Q: What does ωB97M-V//ωB97X-D3(BJ) give for the gas-phase dissociation AsCl2(NHtBu)⁻ → AsCl(NHtBu) + Cl⁻ (remark: not checked against measurements)?
A: The dissociation energy at 0 K is 1.11 eV.